gas-phase protolysis Ni(EtCp)2 + CH3OH → Ni(CH3O)(EtCp) + EtCpH, EtCpH: 1-ethylcyclopentadiene | r2SCAN-D4//ωB97X-D3(BJ) (remark: the same calculation in ωB97M-V missed its lab check on activation energies; the saddle lies below the separated products) | enthalpy of activation at 298 K (triplet pathway, from separated reactants): 67.9 kJ mol⁻¹
one Si atom on free-standing monolayer 1H-WSe2 with two Se vacancies, one in each face and as close as they can be, at the transition state for passing through | r2SCAN+rVV10 (remark: bonds of the sheet break open) | highest harmonic wavenumber of the guest with the sheet frozen: 477 1/cm | wavenumber of the guest's 2nd highest vibration in the harmonic approximation (sheet immobilised): 473 1/cm | 3rd-highest guest vibrational wavenumber in the frozen-sheet harmonic approximation, imaginary as negative: -267 1/cm